DFT results

When Ca₃Au₇Si₄ in Imm2, #44 is calculated with r2SCAN, the 5d orbital population per Au atom (occupied states) is 9.7, the centre of gravity of the occupied Au 5d states with respect to the Fermi energy is -5.09 eV, the 3p orbital population per Si atom (occupied states) is 3.3 and the centre of gravity of the occupied Si 3p states with respect to the Fermi energy is -3.72 eV.
We ran r2SCAN on Sr₂Zn₂Si₃ in Cmcm, #63 and found that its 3d orbital population per Zn atom (occupied states) is 10, its centre of gravity of the occupied Zn 3d states with respect to the Fermi energy is -8.02 eV, its 3p orbital population per Si atom (occupied states) is 3.7 and its centre of gravity of the occupied Si 3p states with respect to the Fermi energy is -3.08 eV.